Calculated properties

Q: What does HSE06 give for the Li–Ag complex (Li_i–Ag_Zn) in zincite (zinc oxide) (charge +1, spin 1/2, about Cs symmetry, nucleus: Zn with 4 O at 1.95 to 1.99 Å, 2.97 Å from the atom with the most spin, mean of 2 alike)?
A: The CQ(⁶⁷Zn) is -8.09 MHz, the η_EFG is 0.68, the integrated spin magnetization in the atom's Voronoi volume is 0.004 electrons, the Ns↑ − Ns↓ in the atom's PAW sphere is -0.002 electrons, the l = 1 component of the spin population in the atom's PAW sphere is -0.002 electrons and the d-orbital spin population in the atom's PAW sphere is 0.007 electrons.